First-principles data

[DFT-PBEsol] Ca3MgB16 (Pm): volume = 9.5 Å³ per atom
[EAM (force field)] MoW2Pt6Cu3 (Cmmm): volume = 14.6 Å³ per atom
[DFT-r2SCAN] Sc2Ni3Sn2 (Cm): volume = 16.8 Å³ per atom
[DFT-PBEsol] Mg3YCu3 (P63/m): volume = 18.2 Å³ per atom
[MACE-MPA-0 (machine-learned potential)] Ba2Sr2O3 (Cmm2): volume = 30.1 Å³ per atom
[DFT-r2SCAN] Sc2Ge2O7 (P21/c): volume = 12.4 Å³ per atom
[MACE-MPA-0 (machine-learned potential)] Ti2MoCr3 (P4/mmm): volume = 14.1 Å³ per atom
[DFT-r2SCAN] Nb2GaC MAX phase (P63/mmc): volume = 14.5 Å³ per atom
[DFT-r2SCAN] Ag2AlGaS4 (C2/m): volume = 20.0 Å³ per atom
[MACE-MPA-0 (machine-learned potential)] RhPd4Ni4 (I4/mmm): volume = 13.4 Å³ per atom
[PET-OMat-S (machine-learned potential)] Ca2Ir2RuAu (C2/m): volume = 18.7 Å³ per atom
[DFT-PBEsol] Cu5Zn2Al (I4/mmm): volume = 12.1 Å³ per atom